DFT results

compound & case & theory & d(C_ads–Ir_surf), shortest [angstrom] & C-H bond length of the adsorbed species [angstrom] & C-O bond length of the adsorbed species [angstrom] & O-H bond length of the adsorbed species [angstrom] \\
\hline
CHOH on CO/Ir(211) at a precoverage of 9.1 CO/nm² & slab cell with a surface area of 1.09 nm² & rev-vdW-DF2 & 1.93 & 1.10 & 1.30 & 1.01 \\